When a Zn atom (bonded to 4 O; 3.57 Å from the defect) at an O vacancy holding one H (charge -1; as H on metal; the missing O was bonded to 2 In and 1 Zn; nearest metals In at 1.7 Å, Zn at 1.8 Å, In at 2.6 Å, Zn at 2.8 Å and In at 3.0 Å) in amorphous In-Zn mixed oxide with a molar In-to-Zn ratio of 1:5 is calculated with LAK on r2SCAN geometries (remark: such values missed their lab check; a learned potential made the glass; it may ionize in a larger cell; metals trap two of the electrons, and in HSE06 such forms are almost never as stable as charge +1), the ⁶⁷Zn NQCC (C_Q) is 12.8 MHz.

We ran DFT (r2SCAN) on a Zn atom (bonded to 4 O; 2.69 Å from the defect) at an O vacancy holding one H (charge +1; as H on metal; the missing O was bonded to 2 In, 1 Ga and 1 Zn; nearest metals Ga at 1.8 Å, Zn at 2.3 Å, In at 2.6 Å, In at 2.9 Å and In at 3.1 Å) in amorphous In-Ga-Zn-O (In:Ga:Zn = 3:1:1) (remark: such values missed their lab check; a learned potential made the glass; the sign means little, as η is near 1) and found that its ⁶⁷Zn NQCC (C_Q) is 18.8 MHz and its EFG asymmetry parameter η is 0.97.